DFT results

## wurtzite ZnS (P63mc)
HSE06 hybrid DFT results
calculated min. direct gap: 3.50 eV
experiment: band gap = 3.91 eV (2H, 2 K, gap at Gamma)

## RuAsS (P2$_{1}$, #4)
HSE06 hybrid DFT results
calculated min. direct gap: 0.87 eV